the aqueous oxidation of the Ge-H bond of GeH(SiH3)2-H (a cluster model of SiGe) by H2O2 with HCl (3 further explicit waters, etchant at 1 mol/L, its parts already together, one-step oxidation) was studied in ωB97M-V/C-PCM//B3LYP-D4 (remark: this method missed its lab check; B3LYP-D4 and ωB97M-V disagree, so the saddle may be misplaced; ωB97M-V's barriers for Ge and SiGe are far above those from measured etch rates), where its largest free energy barrier at 25 °C measured from the reactants or any preceding minimum equals 131.8 kJ mol⁻¹ and its log10 of the Eyring rate constant per bond (s⁻¹) at 25 °C and 1 M preassociated etchant equals -10.3.